Simulation summary

## monoclinic Ni3 Sn4 [C2/m], r2SCAN-relaxed structure, b < c < a
LAK + Boltzmann transport with a constant mean free path results
remark: the same calculation in r2SCAN missed its lab check; so anisotropic that a polycrystal's value can lie far from the mean
ordinary weak-field Hall coefficient at 295 K (negative if electron-like) (averaged over directions): 3.55 ×10⁻¹⁰ m³/C

## cubic Hf1 N1 [Fm3̄m], random distribution of Al on the Hf sublattice, c = 5.8/100 per lattice site, or 12% relative to Hf sites only
r2SCAN on PBEsol geometries results
density of states at the Fermi level: 0.27 states/(eV atom)

## F⁻ + HfF₃(C₂H₄)⁺ ion-pair channel of gas-phase HfF₄(C₂H₄) under electron impact
r2SCAN-D4//ωB97X-D3(BJ) results
remark: not checked against measurements
thermochemical threshold energy at 0 K: 9.93 eV

## amorphous In-Zn-O with In:Zn = 5:1, O atom (bonded to 3 In and 1 Zn; 3.84 Å from the defect) at interstitial H (charge -1; as a hydroxyl; nearest metals Zn at 2.5 Å, In at 2.6 Å, In at 2.8 Å, In at 2.9 Å and In at 2.9 Å)
r2SCAN results
remark: such values missed their lab check; a learned potential made the glass; it may ionize in a larger cell; metals trap two of the electrons, and in HSE06 such forms are almost never as stable as charge +1; includes a lasting rearrangement of the glass
quadrupole coupling C_Q of ¹⁷O: -1.78 MHz
field-gradient asymmetry η: 0.42